Task: estimate the r2SCAN result for an O atom (bonded to 2 Ga and 1 Zn; 3.84 Å from the defect) (the higher in shift of 2 such) at interstitial H (charge +1; as a hydroxyl; nearest metals Ga at 2.4 Å, Ga at 2.5 Å, Ga at 2.9 Å, Ga at 3.0 Å and Ga at 3.0 Å) in gallium zinc oxide (amorphous, 5 Ga per 1 Zn) (remark: not checked against measurements; a learned potential made the glass; without the cell's charged background, about 0.2 eV higher per unit of positive charge; with the core hole its sign may differ).
Answer: initial-state O 1s core-level shift (CLS) from the mean O binding energy in the defect-free film 0.01 eV and initial-state chemical shift of the O 1s XPS binding energy from the same atom's defect-free value 0.06 eV

Q: What does r²SCAN with semicore states give for an In atom (bonded to 6 O at 2.07 to 2.37 Å) in indium gallium oxide (amorphous, 2 In per 1 Ga) (pristine, quenched model 8) (remark: such values missed their lab check, which had only other elements; a learned potential made the glass)?
A: The ¹¹⁵In NMR quadrupolar coupling parameter C_Q is -198 MHz.